Calculations on NaAg2OsBr8 (P2/m, No. 10) with r2SCAN+rVV10 yield a field gradient Vzz (Ag) of 0.61 ×10²¹ V/m² and a field gradient's asymmetry (Ag) of 0.25.
Calculations on IrPtAg (P4/nmm, No. 129) with DFT (r2SCAN) yield a field gradient Vzz (Ir) of -4.54 ×10²¹ V/m², a field gradient's asymmetry (Ir) of 0.00, a quadrupole coupling size (Ir) of 89.5 MHz, a highest NQR line (Ir) of 44.8 MHz, a field gradient Vzz (Pt) of 3.67 ×10²¹ V/m² and a field gradient's asymmetry (Pt) of 0.00.
With DFT (r2SCAN), we obtain for Ti2AuN (Cmcm, No. 63) a field gradient Vzz (Au) of 20.0 ×10²¹ V/m², a field gradient's asymmetry (Au) of 0.06, a quadrupole coupling size (Au) of 264 MHz and a highest NQR line (Au) of 132 MHz.
Calculations on Hf2ZrIr (P4/mmm) with DFT (r2SCAN) yield a field gradient Vzz (Ir) of -12.4 ×10²¹ V/m², a field gradient's asymmetry (Ir) of 0.00, a quadrupole coupling size (Ir) of 245 MHz and a highest NQR line (Ir) of 123 MHz.